compound & case & functional & remark & ground-state partial charge on Zn from Bader analysis [e] & QTAIM charge of Zn in the presence of the core hole, including the hole's charge [e] \\
\hline
bare w-ZnO(10-10) & surface Zn atom (bonded to 2 O, and to 2 Cl of the adsorbate; 1.3 Å above the adsorbate-free surface's top heavy atom) beside the adsorbed product of the step TiCl3* → TiCl2* + Cl* (earlier: TiCl4 dissociates at its bond to Cl), adsorption density 0.75 nm⁻² & r2SCAN on r2SCAN+rVV10 geometries & the product may have lower forms & 1.22 & 1.76 \\